Computed values

Compound, Space group, Case, Functional, Remark, Result
K2TaNbO6, R3m, 1/1 superlattice, MS0, -, median of the optical transition energies 6.681 eV
Ca2CuZn4Ge3, P-4m2, -, DFT-r2SCAN, -, mean density of states in a window of roughly ±0.4 eV centred on E_F 0.245 states/eV per atom
FeNi2W, P4/mmm, -, DFT-HSE06, -, enthalpy of formation 0.5 eV/atom
MgZnSbN3, Cm, 2/2 superlattice, DFT-HSE06, -, electron effective mass m* 0.19 m_e
Gd2VAsO8, I-4m2, 1 + 1 superlattice, DFT-HSE06, -, hole effective mass m_h* harmonically averaged over directions 3.910 m_e; maximum site-projected spin moment 6.944 μ_B
Ir2In3, P-3m1, -, PET-OMAD-S (machine-learned potential), -, bulk elastic modulus 141 GPa
BaSrPb4, P2/m, 1 + 1 superlattice, vdW-DF2, -, bulk elastic modulus 26 GPa
LiRuNiGa, F-43m, -, DFT-PBEsol, -, mean density of states in a window of roughly ±0.4 eV centred on E_F 0.963 states/eV per atom
Y3PSb2, I4/mmm, -, DFT-r2SCAN, -, calculated E_g 0.0 eV
Y4CdAuZn2, P2/m, 2/2 superlattice, MACE-MPA-0 (machine-learned potential), -, volume 24 Å^3/atom
Ti4ZnGaN2, P-6m2, 1/1 superlattice, SOGGA, -, volume 13 Å^3/atom
SrCaMgH6, P3m1, 1/1 superlattice, PET-OMat-S (machine-learned potential), -, volume 11 Å^3/atom
Au2In2Bi, P3m1, -, DFT-PBEsol, -, calculated E_g 0.0 eV
GdYRu2Pd2, Imm2, 1/1 superlattice, DFT-r2SCAN, -, mean density of states in a window of roughly ±0.4 eV centred on E_F 0.646 states/eV per atom; spin polarisation near the Fermi level 3.68 %; maximum site-projected spin moment 6.861 μ_B
Au3InBi2, I4/mmm, -, DFT-HSE06, -, mean density of states in a window of roughly ±0.4 eV centred on E_F 0.432 states/eV per atom
Al2SeSBr2, Pm, -, PBEsol+D3, doubtful, hole effective mass m_h* harmonically averaged over directions 1.009 m_e